First-principles data

ordered In0.125Ga0.375Al0.5P in R3m, #160 by DFT-PBEsol => E_f -0.45 eV/atom